r2SCAN predicts that the (10-10) surface of Y6FeSn2 (P-62m) (7.0 Å film) has a work function of 3.25 eV.
optB86b-vdW gives the (110) surface of ScHfRhCo (F-43m) (4.5 Å film) a work function of 3.94 eV.